Computed values

At the RPBE+D4 level, Mo self-diffusion along the coincidence interface of Mo(110) with two sheets of graphene (matched at 16:22 surface cells, rotated by 6.2°, graphene strained by -0.1% and -2.6%) (remark: the same calculation in r2SCAN missed its lab check; an idealized interface; its electronic state is unsure; its dispersion energy is unsure) shows an Em of the Mo vacancy along [-111] of 1.63 eV, an Em of the Mo vacancy along [1-12] of 1.63 eV, a Mo SIA migration energy along [-111] of 1.05 eV and a Mo SIA migration energy along [1-12] of 1.05 eV.